formula, symmetry, functional, result
WCoGe, Pnma, r2SCAN, density of states within about 0.4 eV of the Fermi energy 0.644 states/eV per atom
YCoC (yttrium cobalt carbide), #131, HSEsol, density of states within about 0.4 eV of the Fermi energy 0.219 states/eV per atom; degree of spin polarisation around E_F 21.95 %; largest on-site spin moment 1.816 Bohr magnetons